DFT results

compound & space group & case & experimental value & theory & result \\
\hline
NbRbS3 & Cmc21, no. 36 & (010) surface, 6.1 Å thick layer & - & DFT-HSE06 & electron affinity 4.29 eV \\
AlInTe3 & P21/c, no. 14 & (010) surface, 8.1 Å thick layer & - & HSE12+SOC & ionization energy 5.97 eV \\
W2S3Se & P2/m & - & - & r2SCAN+D3(BJ) & volume 18.6 Å³/atom \\
NbO & Pm-3m & - & a = 4.211 Å (cubic) & DFT-r2SCAN & lattice constant a 4.218 Å \\